With optB86b-vdW on r²SCAN geometries, we obtain for Rh on Nb's site in Nb2N (P-31m) (rich limits set by the pure elements or spontaneous vacancies, ignoring other compounds) (remark: not checked against measurements) a defect formation energy of dissolved Rh, Nb-rich chemical potentials, bulk Rh reference of 2.13 eV and a defect formation energy of dissolved Rh, N-rich chemical potentials, bulk Rh reference of 0.55 eV.

With r²SCAN, we obtain for a Mo-for-Ta substitution in hexagonal TaN (P-62m) (the lowest of the inequivalent sites, rich limits set by the pure elements or spontaneous vacancies, ignoring other compounds) (remark: not checked against measurements; may not be converged with the cell's size) a defect formation energy of dissolved Mo, Ta-rich chemical potentials, bulk Mo reference of 1.79 eV and a defect formation energy of dissolved Mo, N-rich chemical potentials, bulk Mo reference of -0.90 eV.